We ran PET-OMat-S (machine-learned potential) on BeCN2 (I-4m2) and found that its GH is 36.90 GPa, its Young's modulus (Voigt–Reuss–Hill average) is 100.3 GPa, its second-order elastic constant C11 is 203.9 GPa, its second-order elastic constant C12 is 6.45 GPa, its second-order elastic constant C13 is 81.59 GPa and its second-order elastic constant C33 is 445.6 GPa.
When AlHfNi6 (P-6m2) is calculated with DFT-PBEsol, the incompressibility is 200 GPa.
We ran GAM on ordered Ca2NCl0.5I0.5 (R-3m) (+1.2% biaxial strain in the (11-20) plane) and found that its E_strain is 1.764 meV atom⁻¹ and its average in-plane normal stress (+ tensile, − compressive) is 1.220 GPa.
We ran DFT-PBEsol on ScLaMg6 (P4/mmm) and found that its second-order elastic constant C33 is 56.70 GPa, its second-order elastic constant C44 is 41.66 GPa, its Poisson's ratio (Voigt–Reuss–Hill average) is 0.233, its polycrystalline longitudinal sound velocity is 5.183 km s⁻¹, its polycrystalline transverse sound velocity is 3.057 km s⁻¹ and its θD from elastic constants is 349.9 K.
When Pb2SnO4 (P1) is calculated with rVV10, the lowest optical phonon frequency at Γ (imaginary shown as negative) is 49.81 cm-1.
We ran BLYP on Cu2TaTi (P2/m) and found that its density of states within about 0.2 eV of the Fermi energy is 0.830 states/eV per atom and its average electron speed at the Fermi level is 3.765 10⁵ m/s.
When SnPdAu2 (I-4m2) is calculated with MACE-MPA-0 (machine-learned potential), the GH is 14.14 GPa, the Young's modulus (Voigt–Reuss–Hill average) is 40.66 GPa, the second-order elastic constant C11 is 119.6 GPa, the second-order elastic constant C12 is 103.3 GPa, the second-order elastic constant C13 is 102.2 GPa and the second-order elastic constant C33 is 130.6 GPa.
We ran DFT-PBEsol on In2GaAl2N5 (R3m) (+1% uniaxial strain along [1-100]) and found that its lowest optical phonon frequency at Γ (imaginary shown as negative) is 60.43 cm-1.
We ran HSE12s on Ag2CuC3N3S3 (Cm) and found that its calculated energy band gap is 3.4 eV.
When La5YAu4Hg2 (I4mm) is calculated with DFT (r2SCAN), the density of states within about 0.4 eV of the Fermi energy is 0.853 states/eV per atom.
We ran hybrid DFT (HSE06) on AlGa2N2Sb (Cm) and found that its density of states within about 0.4 eV of the Fermi energy is 0.155 states/eV per atom.
When MoCa3O6 (C2/m) is calculated with vdW-DF3-opt1, the calculated min. direct gap is 2.368 eV.
We ran HSEsol on BiLiRb2 (Cmcm) and found that its calculated energy band gap is 0.9 eV.
We ran DFT-PBEsol on RbSeO4 (P-1) and found that its mean atomic volume is 19 A^3/atom.
When Co4Ca2B4ON (Cmmm) is calculated with DFT (r2SCAN), the mean atomic volume is 10 A^3/atom.
We ran DFT (LDA) on ordered SnSi0.5Ge0.5Se3 (P21) and found that its electron band mass is 0.82 m_0.
We ran MACE-MPA-0 (machine-learned potential) on LaSr2SbO6 (C2/m) and found that its incompressibility is 113 GPa.
When PtTi2HfS8 (C2/m) is calculated with DFT (LDA) (remark: doubtful: it includes the strain energy of another functional's geometry), the ΔEf is -1.3 eV per atom.
We ran DFT (r2SCAN) on Cd7Se3Te4 (R3m) (on the lattice of Hg7Se3Te4) and found that its mean distance to the closest neighbouring atom is 2.741 Å and its ⟨dNN⟩ (Cd site, 4-fold coordination) is 2.778 Å.
When GeSnO3 (R-3) is calculated with DFT (r2SCAN), the volumetric mass density is 4.990 g/cc, the mean distance to the closest neighbouring atom is 1.999 Å, the unit cell dimension a is 5.238 Å, the c-axis lattice parameter is 20.11 Å and the ⟨dNN⟩ (Ge site, 6-fold coordination) is 2.799 Å.
When AuRbS (Cmcm) (on the lattice of KAuS) is calculated with DFT-PBEsol, the calculated energy band gap is 1.9 eV.
When VWSb4 (Cm) is calculated with r2SCAN+SOC, the mean atomic volume is 21 A^3/atom.
We ran optPBE-vdW on AgIn3As2S2 (P-4m2) and found that its ΔEf is -0.3 eV per atom.
We ran PET-MAD-S 1.6+D3(BJ) (machine-learned potential) on stannite-type HgCu2SiTe4 (+3% biaxial strain in the (110) plane) and found that its lowest optical phonon frequency at Γ (imaginary shown as negative) is 33.29 cm-1.
When 2H delafossite AlAgO2 is calculated with DFT (r2SCAN), the ΔEf is -2.2 eV per atom.
When CaS (R3m) is calculated with sX-LDA, the calculated energy band gap is 3.1 eV. When CaS (Fm-3m) is measured, the band gap is 4.41 eV.
We ran r2SCAN+D3(BJ) on ordered LiIn0.5Al0.5SeS (C2) and found that its mean high-frequency relative permittivity is 4.706 and its long-wavelength refractive index n∞ averaged over polarisation directions is 2.169.
When In2B3P5 (Imm2) (on the lattice of Ga2B3P5) is calculated with DFT (r2SCAN), the mean distance to the closest neighbouring atom is 2.019 Å and the ⟨dNN⟩ (In site, 4-fold coordination) is 2.409 Å.
We ran DFT (LDA) on CdPb2S3 (P-3m1) and found that its orientationally averaged effective hole mass (harmonic average) is 0.411 m_0, its GH is 30.50 GPa, its Young's modulus (Voigt–Reuss–Hill average) is 80.26 GPa, its second-order elastic constant C11 is 110.8 GPa and its second-order elastic constant C12 is 52.86 GPa.
When Al5Co2Ru3 (P2/m) is calculated with r2SCAN+rVV10, the density of states within about 0.2 eV of the Fermi energy is 0.598 states/eV per atom.
When PdHfBa2O6 (Fm-3m) is calculated with PET-OMAD-S (machine-learned potential), the incompressibility is 161 GPa.
When Sb3AlNAs3 (Cm) (+3% biaxial strain in the (001) plane) is calculated with DFT (r2SCAN) (remark: doubtful: it relaxed to a cell whose proportions differ from the given one's by over 8%; without LO-TO splitting), the maximum zone-center phonon frequency (no LO-TO splitting) is 697 cm-1.